DFT results

* amorphous In-Ga oxide (In:Ga = 3:1), In atom (bonded to 5 O; to 6 O without the defect; 2.45 Å from the defect) at an O vacancy holding two H (charge 0; as two H on metals; the missing O was bonded to 3 In and 1 Ga; nearest metals In at 2.1 Å, Ga at 2.2 Å, In at 2.3 Å, In at 2.4 Å and In at 3.3 Å): r²SCAN (remark: not checked against measurements; a learned potential made the glass; with the core hole its sign may differ) In 1s binding energy shift in the initial-state approximation, relative to the In mean in the pristine film -0.46 eV, initial-state contribution to the In 1s binding energy shift, referenced to the same atom with no defect present 0.34 eV